Computed values

Calculations on hexagonal niobium(III) nitride in P6̄2m with r²SCAN yield a ρ_calc of 7.74 g/cm3, an energy above the lowest-energy combination of other phases of -101 meV atom⁻¹, a cohesive energy of 6.93 eV/atom and a Fermi-level density of states of 0.12 per eV per atom. Measurements on NbN (phase not stated) find a density of 8.41 g/cm³ (X-ray) and a cohesive energy of 7.51 eV per atom.
Calculations on orthorhombic CsCa₃Ge₄ in Pmmn with r²SCAN yield a ρ_calc of 4.02 g/cm3, an energy above the lowest-energy combination of other phases of 42 meV atom⁻¹, a cohesive energy of 3.41 eV/atom and a Fermi-level density of states of 0.24 per eV per atom.
Calculations on CoMnO2 in Pna21 with r2SCAN+U yield a ρ_calc of 4.80 g/cm3 and an energy above the lowest-energy combination of other phases of 17 meV atom⁻¹.
Calculations on orthorhombic GdLuAcO₃N in Pnma with r²SCAN yield a ρ_calc of 9.95 g/cm3, an energy above the lowest-energy combination of other phases of 93 meV atom⁻¹ and a cohesive energy of 6.71 eV/atom.
With r2SCAN+rVV10, we obtain for monoclinic Ac₃BiS₃ in Cc (without spin polarization) a ρ_calc of 7.98 g/cm3 and a cohesive energy of 5.45 eV/atom.
Calculations on YPt5In2 in I4/mmm with r²SCAN yield a ρ_calc of 15.43 g/cm3, a cohesive energy of 5.44 eV/atom and a Fermi-level density of states of 0.222 per eV per atom.
Calculations on hexagonal Lu₂Co₂I in P6₃/mmc with r²SCAN yield a ρ_calc of 8.86 g/cm3, an energy above the lowest-energy combination of other phases of 31 meV atom⁻¹, a cohesive energy of 4.42 eV/atom and a Fermi-level density of states of 0.34 per eV per atom.
Calculations on hexagonal cadmium metaborate in P6₃ with r²SCAN yield a ρ_calc of 5.38 g/cm3, an energy above the lowest-energy combination of other phases of 6 meV atom⁻¹ and a cohesive energy of 5.80 eV/atom.
Calculations on tetragonal MgCdGeTe₄ in I4̄ with r2SCAN+rVV10 yield a ρ_calc of 5.21 g/cm3, an energy above the lowest-energy combination of other phases of 39 meV atom⁻¹ and a cohesive energy of 2.89 eV/atom.
With r²SCAN, we obtain for trigonal rubidium hexafluorohafnate(IV) in P3̄m1 a ρ_calc of 4.99 g/cm3, an energy above the lowest-energy combination of other phases of -21 meV atom⁻¹ and a cohesive energy of 5.16 eV/atom.
Calculations on cubic BaCd₂₆OS₂₆ in Fm3̄m with r2SCANh yield a ρ_calc of 5.94 g/cm3 and an energy above the lowest-energy combination of other phases of 113 meV atom⁻¹.
Calculations on hexagonal BaW₃N₆ in P6₃/mcm with r2SCAN+rVV10 yield a ρ_calc of 8.65 g/cm3, an energy above the lowest-energy combination of other phases of 280 meV atom⁻¹, a cohesive energy of 6.09 eV/atom and a Fermi-level density of states of 0.64 per eV per atom.
Calculations on orthorhombic AgCr₂F₇ in Imma with r²SCAN yield a ρ_calc of 4.06 g/cm3 and a cohesive energy of 4.28 eV/atom.
Calculations on triclinic ScS₂ in P1̄ with r²SCAN yield a ρ_calc of 2.99 g/cm3, an energy above the lowest-energy combination of other phases of 71 meV atom⁻¹ and a cohesive energy of 5.07 eV/atom.
With r²SCAN, we obtain for tetragonal FeCo₄ in I4/m a ρ_calc of 8.70 g/cm3, an energy above the lowest-energy combination of other phases of 7 meV atom⁻¹, a cohesive energy of 4.80 eV/atom and a Fermi-level density of states of 0.73 per eV per atom.
Calculations on Na2BiNbO6 in R-3 with r²SCAN yield a ρ_calc of 5.45 g/cm3, an energy above the lowest-energy combination of other phases of 12 meV atom⁻¹ and a cohesive energy of 4.79 eV/atom.
With r²SCAN, we obtain for trigonal CsNa₂Ti₃₀Mo₆N₃₉ in P3̄ a ρ_calc of 5.78 g/cm3, a cohesive energy of 6.25 eV/atom and a Fermi-level density of states of 0.33 per eV per atom.
Calculations on triclinic CdGe₁₅F₃₂ in P1 with r2SCAN+D4 yield a ρ_calc of 3.95 g/cm3 and an energy above the lowest-energy combination of other phases of 27 meV atom⁻¹.
With r2SCAN+rVV10, we obtain for monoclinic Sb₄TeSe₅ in C2/m a ρ_calc of 5.98 g/cm3, an energy above the lowest-energy combination of other phases of 39 meV atom⁻¹ and a cohesive energy of 2.95 eV/atom.
With r2SCAN+rVV10, we obtain for tetragonal Sr₂BiBr in I4₁/amd a ρ_calc of 5.26 g/cm3 and a cohesive energy of 3.61 eV/atom.
Calculations on La4Co3Si3 in Amm2 with r²SCAN yield a ρ_calc of 6.08 g/cm3, an energy above the lowest-energy combination of other phases of 54 meV atom⁻¹, a cohesive energy of 4.92 eV/atom and a Fermi-level density of states of 0.53 per eV per atom.
Calculations on hexagonal Lu₃Au₃Sb₄ in P6₃mc with r²SCAN yield a ρ_calc of 10.02 g/cm3, an energy above the lowest-energy combination of other phases of 80 meV atom⁻¹, a cohesive energy of 4.05 eV/atom and a Fermi-level density of states of 0.27 per eV per atom.
Calculations on trigonal Cu₂MgI₄ in P3̄m1 with r2SCAN+rVV10 yield a ρ_calc of 5.28 g/cm3, an energy above the lowest-energy combination of other phases of 9 meV atom⁻¹ and a cohesive energy of 2.90 eV/atom.
Calculations on Rh2Mo3O12 in Pbcn with r²SCAN yield a ρ_calc of 4.14 g/cm3, an energy above the lowest-energy combination of other phases of 11 meV atom⁻¹ and a cohesive energy of 5.36 eV/atom.